Simulation summary

Mn-Ni compound MnNi5, (10-10) thin film, about 7 Å thick ({11-20} on the underlying hexagonal axes), with Pd for the outermost Ni
functional: HISS
computed band-gap energy: 0.0 eV

Ta-Pt compound TaPt [P4/nmm, tetragonal], (110) surface plane, 9.4 Å film
functional: DFT-LDA
computed band-gap energy: 0.0 eV
expt.: bulk TaPt (phase not stated): band gap = 0 eV (a metal, no gap)

(100) CdPb2SSe2 surface [Imm2, orthorhombic], 10.3 Å film
functional: DFT (PBEsol)
computed band-gap energy: 0.0 eV

Zr-In compound Zr2In [C2/m, monoclinic], (001) surface plane, 6.9 Å film
functional: SOGGA
computed band-gap energy: 0.0 eV

(10-10) ordered Ta0.5Nb0.5N surface [P-62m, hexagonal], 14.6 Å film
functional: HSE12
computed band-gap energy: 0.0 eV

(001) ScSbTe surface [Pnma, orthorhombic], 14.5 Å film
functional: HSEsol
computed band-gap energy: 0.6 eV

Y-Ag-Al compound YAgAl [P-6m2, hexagonal], (11-20) surface plane, 6.9 Å film
functional: HSE12s
computed band-gap energy: 0.0 eV

SrZrO3 (strontium zirconium oxide) [Imma, orthorhombic]
functional: HSE06 hybrid DFT
computed band-gap energy: 5.2 eV